DFT results

| Compound | Symmetry | Method | E_form [eV/atom] |
|---|---|---|---|
| Zn7S2Se3Te2 | R3m | PET-MAD-S 1.6+D3(BJ) (machine-learned potential) | -0.8 |